Calculated properties

Q: What does r2SCAN meta-GGA give for intermetallic MnPt₄Cu₃ in R-3m?
A: The density is 15.25 g/cm³, the energy above competing phases is 50 meV/atom, the cohesive energy is 4.99 eV/atom and the states at Fermi level is 0.46 per eV per atom.

Q: What does r2SCAN meta-GGA give for the (010) face of intermetallic GdFeAl₄ in P2₁/m?
A: The work function is 3.63 eV.

Task: estimate the HSE06 hybrid DFT result for Cu4TiS4 in I-42m.
Answer: calculated band gap 2.40 eV

Q: What does r2SCAN+rVV10 give for K₂SiAs₂ in Ibam?
A: The density is 2.94 g/cm³, the energy above competing phases is -87 meV/atom and the cohesive energy is 3.14 eV/atom.

Q: What does r2SCAN+rVV10 give for ruthenium vanadium telluride (RuVTe₃) in P2₁/m?
A: The formation energy is -0.24 eV per atom.

Q: What does r2SCAN meta-GGA give for CrFeP in Pnma?
A: The bulk modulus is 183 GPa.

Q: What does r2SCAN meta-GGA give for diamond-cubic germanium?
A: The shear modulus is 55 GPa and the Young's modulus is 132 GPa.
Measurements on it find a shear modulus of 54.6 GPa and a Young's modulus of 131.9 GPa (298 K).

Q: What does an optimally tuned hybrid (PBE-based) give for magnesium gallium tin nitride (MgGa₂SnN₄) in Pc?
A: The tuned share of exact exchange at short range is 21.5 % and the spread of the Wannier function that it's tuned on is 1.58 Å².